Computed values

formula; case; theory; remark; result
amorphous In-Ga-Zn oxide (In:Ga:Zn = 2:3:1); O atom (bonded to 1 In and 2 Ga at 1.84 to 2.20 Å), defect-free, quenched sample 8; DFT (r2SCAN); "such values missed their lab check; a learned potential made the glass"; "C_Q(¹⁷O) 6.11 MHz; quadrupole asymmetry parameter η 0.50"
amorphous oxide with a metal composition of In:Ga:Zn = 4:1:1; "O atom (bonded to 4 In; 3.55 Å from the defect) at an O vacancy (charge 0; the missing O was bonded to 4 In; nearest metals In at 1.9 Å, In at 2.2 Å, In at 2.3 Å, In at 2.7 Å and In at 3.9 Å)"; DFT (r2SCAN); "such values missed their lab check; a learned potential made the glass"; "C_Q(¹⁷O) 2.60 MHz; quadrupole asymmetry parameter η 0.86"
amorphous oxide of In and Zn in the atomic ratio 2:1; O atom (bonded to 3 In and 1 Zn at 2.14 to 2.17 Å), defect-free quenched configuration #3; DFT (r2SCAN); "such values missed their lab check; a learned potential made the glass"; "C_Q(¹⁷O) 2.84 MHz; quadrupole asymmetry parameter η 0.40"
amorphous oxide of Ga and Zn in the atomic ratio 1:1; "O atom (bonded to 1 Ga and 2 Zn; 3.73 Å from the defect) at an O vacancy (charge 0; the missing O was bonded to 1 Ga and 3 Zn; nearest metals Zn at 1.5 Å, Zn at 1.6 Å, Zn at 1.9 Å, Ga at 1.9 Å and Zn at 3.7 Å)"; LAK on r2SCAN geometries; "such values missed their lab check; a learned potential made the glass"; C_Q(¹⁷O) 5.54 MHz
amorphous In-Zn oxide (In:Zn = 1:5); "O atom (bonded to 1 In and 3 Zn; 2.88 Å from the defect) at an O vacancy holding one H (charge -1; as H on metal; the missing O was bonded to 2 In and 2 Zn; nearest metals Zn at 1.8 Å, In at 2.3 Å, In at 2.4 Å, Zn at 2.7 Å and Zn at 3.6 Å)"; LAK on r2SCAN geometries; "such values missed their lab check; a learned potential made the glass; it may ionize in a larger cell; metals trap two of the electrons, and in HSE06 such forms are almost never as stable as charge +1"; C_Q(¹⁷O) 1.80 MHz
amorphous oxide with a metal composition of In:Ga:Zn = 3:2:1; "O atom (bonded to 2 Ga and 1 Zn; 3.82 Å from the defect) at interstitial H (charge -1; as H on metal; nearest metals Zn at 1.7 Å, Zn at 1.8 Å, Ga at 3.1 Å, Zn at 3.1 Å and Ga at 3.2 Å)"; LAK on r2SCAN geometries; "such values missed their lab check; a learned potential made the glass; usually not the lowest form at this charge"; C_Q(¹⁷O) 5.40 MHz
amorphous oxide of In and Zn in the atomic ratio 1:1; "O atom (bonded to 2 In and 2 Zn; 2.86 Å from the defect) at interstitial H (charge -1; as H on metal; nearest metals In at 1.8 Å, Zn at 2.6 Å, In at 3.1 Å, Zn at 3.1 Å and Zn at 3.1 Å)"; LAK on r2SCAN geometries; "such values missed their lab check; a learned potential made the glass; usually not the lowest form at this charge"; C_Q(¹⁷O) -2.65 MHz
amorphous oxide with a metal composition of In:Ga:Zn = 1:2:1; "O atom (bonded to 2 Ga and 1 Zn; 3.42 Å from the defect) at an O vacancy holding one H (charge +1; as H on metal; the missing O was bonded to 2 In and 1 Ga; nearest metals Ga at 1.9 Å, In at 2.3 Å, In at 2.3 Å, Zn at 3.0 Å and In at 3.7 Å)"; DFT (r2SCAN); "such values missed their lab check; a learned potential made the glass"; "C_Q(¹⁷O) 4.74 MHz; quadrupole asymmetry parameter η 0.63"
amorphous oxide of Ga and Zn in the atomic ratio 5:1; O atom (bonded to 3 Ga and 1 Zn at 1.84 to 2.14 Å), defect-free quenched configuration #7; DFT (r2SCAN); "such values missed their lab check; a learned potential made the glass"; "C_Q(¹⁷O) 3.00 MHz; quadrupole asymmetry parameter η 0.73"
amorphous oxide of Ga and Zn in the atomic ratio 2:1; "O atom (bonded to 2 Ga and 1 Zn; 2.58 Å from the defect) at an O vacancy holding two H (charge 0; as two H on metals; the missing O was bonded to 2 Ga and 1 Zn; nearest metals Ga at 1.7 Å, Zn at 1.8 Å, Ga at 2.1 Å, Ga at 3.0 Å and Ga at 3.3 Å)"; LAK on r2SCAN geometries; "such values missed their lab check; a learned potential made the glass"; C_Q(¹⁷O) 5.12 MHz
amorphous oxide of In and Zn in the atomic ratio 1:2; "O atom (bonded to 1 In and 3 Zn; 3.31 Å from the defect) at an O vacancy holding one H (charge +1; as H on metal; the missing O was bonded to 4 Zn; nearest metals Zn at 1.8 Å, Zn at 1.8 Å, Zn at 2.0 Å, Zn at 2.4 Å and Zn at 3.1 Å)"; HSE06 on r2SCAN geometries; "such values missed their lab check; a learned potential made the glass"; C_Q(¹⁷O) -1.37 MHz
amorphous oxide of In and Ga in the atomic ratio 1:1; "O atom (bonded to 2 In and 1 Ga; 3.73 Å from the defect) at interstitial H (charge +1; as a hydroxyl; nearest metals Ga at 2.4 Å, Ga at 2.5 Å, Ga at 2.5 Å, Ga at 2.6 Å and In at 3.2 Å)"; DFT (r2SCAN); "such values missed their lab check; a learned potential made the glass"; "C_Q(¹⁷O) 5.49 MHz; quadrupole asymmetry parameter η 0.76"
amorphous oxide with a metal composition of In:Ga:Zn = 1:4:1; "O atom (bonded to 2 Ga and 1 Zn; 3.04 Å from the defect) at an O vacancy (charge 0; the missing O was bonded to 1 In, 2 Ga and 1 Zn; nearest metals Ga at 1.5 Å, Zn at 1.8 Å, In at 2.3 Å, Ga at 2.8 Å and Zn at 3.1 Å)"; LAK on r2SCAN geometries; "such values missed their lab check; a learned potential made the glass"; C_Q(¹⁷O) 5.19 MHz
amorphous In-Ga oxide (In:Ga = 3:1); O atom (bonded to 3 In and 1 Ga at 1.95 to 2.24 Å), defect-free, quenched sample 7; HSE06 on r2SCAN geometries; "such values missed their lab check; a learned potential made the glass"; C_Q(¹⁷O) 2.26 MHz
amorphous oxide of In and Zn in the atomic ratio 1:3; "O atom (bonded to 1 In and 2 Zn; 2.95 Å from the defect) at an O vacancy holding one H (charge +1; as H on metal; the missing O was bonded to 1 In and 3 Zn; nearest metals Zn at 2.0 Å, Zn at 2.1 Å, In at 2.4 Å, Zn at 2.8 Å and Zn at 3.4 Å)"; LAK on r2SCAN geometries; "such values missed their lab check; a learned potential made the glass; the sign means little, as η is near 1"; C_Q(¹⁷O) -3.43 MHz
amorphous In-Ga oxide (In:Ga = 1:5); "O atom (bonded to 1 In and 2 Ga; 3.90 Å from the defect) at an O vacancy with one H 4.1 Å away (charge +1; as H on metal; the missing O was bonded to 3 Ga; the metals nearest to the vacant site are Ga at 2.2 Å, Ga at 2.6 Å, Ga at 2.9 Å, Ga at 3.1 Å and Ga at 3.1 Å)"; DFT (r2SCAN); "such values missed their lab check; a learned potential made the glass"; "C_Q(¹⁷O) 6.35 MHz; quadrupole asymmetry parameter η 0.26"